the reaction 2 Ni(dmap)2(g) + 9/2 [AlH(CH3)2]2(g) → Ni2Al3(s) + 6 Al(CH3)3(g) + 4 CH3N(CH3)CH2C(CH3)O(g) + 13/2 H2(g), dmap: 1-dimethylamino-2-propoxide by r²SCAN+rVV10//rev-vdW-DF2 (remark: this method missed its lab check, putting depositions too far uphill) -> ΔEel for the reaction 2.95 eV, reaction free energy ΔG(T = 200 °C, pi = 1 bar for each gas) -5.80 eV, reaction free energy ΔG(T = 300 °C, pi = 1 bar for each gas) -7.40 eV, reaction free energy ΔG(T = 400 °C, pi = 1 bar for each gas) -9.01 eV
reaction Co(iPr-amd)2(g) + 2/3 Si3H8(g) → CoSi2(s) + 2 CH3CH(CH3)NCCH2(g) + 2 CH3CN(g) + C2H4(g) + 17/3 H2(g), iPr-amd: N,N'-diisopropylacetamidinate by optB88-vdW//rev-vdW-DF2 (remark: this method missed its lab check, putting depositions too far uphill) -> ΔEel for the reaction 4.59 eV, reaction free energy ΔG(T = 200 °C, pi = 1 bar for each gas) -2.73 eV, reaction free energy ΔG(T = 300 °C, pi = 1 bar for each gas) -4.02 eV, reaction free energy ΔG(T = 400 °C, pi = 1 bar for each gas) -5.30 eV
the reaction Ir(MeCp)(chd)(g) + 41/3 O2(g) → Ir(s) + 12 CO2(g) + 25/6 H2(g) + 10/3 H2O(g), chd: 1,3-cyclohexadiene by optB88-vdW//rev-vdW-DF2 (remark: this method missed its lab check, putting depositions too far uphill) -> ΔEel for the reaction -56.31 eV, reaction free energy ΔG(T = 200 °C, pi = 1 bar for each gas) -59.36 eV, reaction free energy ΔG(T = 300 °C, pi = 1 bar for each gas) -59.91 eV, reaction free energy ΔG(T = 400 °C, pi = 1 bar for each gas) -60.49 eV
reaction Rh(EtCp)(cod)(g) + 30 HCOOH(g) → Rh(s) + 45 CO(g) + 51/2 H2(g) + 15 H2O(g), cod: 1,5-cyclooctadiene by RPBE//rev-vdW-DF2 (remark: this method missed its lab check, putting depositions too far uphill) -> ΔEel for the reaction 40.89 eV, reaction free energy ΔG(T = 200 °C, pi = 1 bar for each gas) -3.98 eV, reaction free energy ΔG(T = 300 °C, pi = 1 bar for each gas) -11.71 eV, reaction free energy ΔG(T = 400 °C, pi = 1 bar for each gas) -19.46 eV
reaction 1/2 [CoCl2]2(g) + 1/3 B2H6(g) → Co(s) + 2/3 BCl3(g) + H2(g) by rev-vdW-DF2 (remark: this method missed its lab check, putting depositions too far uphill) -> ΔEel for the reaction -1.65 eV, reaction free energy ΔG(T = 200 °C, pi = 1 bar for each gas) -2.05 eV, reaction free energy ΔG(T = 300 °C, pi = 1 bar for each gas) -2.10 eV, reaction free energy ΔG(T = 400 °C, pi = 1 bar for each gas) -2.16 eV
the reaction 19/13 ZrAl3(s) + ZrCpCl3(g) → 11/13 Al4C3(s) + AlCl3(s) + 32/13 ZrC(s) + 5/2 H2(g) by RPBE//rev-vdW-DF2 (remark: this method missed its lab check, putting depositions too far uphill) -> ΔEel for the reaction 0.41 eV, reaction free energy ΔG(T = 200 °C, pi = 1 bar for each gas) -0.43 eV, reaction free energy ΔG(T = 300 °C, pi = 1 bar for each gas) -0.48 eV, reaction free energy ΔG(T = 400 °C, pi = 1 bar for each gas) -0.54 eV
reaction Ru(CH2CHCHCH2)(PhEt)(g) + 6 N2H4(g) → Ru(s) + 12 HCN(g) + 14 H2(g), PhEt: ethylbenzene by r²SCAN+rVV10//rev-vdW-DF2 (remark: this method missed its lab check, putting depositions too far uphill) -> ΔEel for the reaction 16.12 eV, reaction free energy ΔG(T = 200 °C, pi = 1 bar for each gas) -0.47 eV, reaction free energy ΔG(T = 300 °C, pi = 1 bar for each gas) -3.13 eV, reaction free energy ΔG(T = 400 °C, pi = 1 bar for each gas) -5.83 eV
the reaction Ni(iPr-amd)2(g) + SiH2Cl2(g) → NiSi(s) + 2 CH3CH(CH3)NCHCH3(g) + 2 CH3CN(g) + C2H2(g) + 2 H2(g) + 2 HCl(g), iPr-amd: N,N'-diisopropylacetamidinate by rev-vdW-DF2 (remark: this method missed its lab check, putting depositions too far uphill) -> ΔEel for the reaction 5.75 eV, reaction free energy ΔG(T = 200 °C, pi = 1 bar for each gas) -0.30 eV, reaction free energy ΔG(T = 300 °C, pi = 1 bar for each gas) -1.37 eV, reaction free energy ΔG(T = 400 °C, pi = 1 bar for each gas) -2.45 eV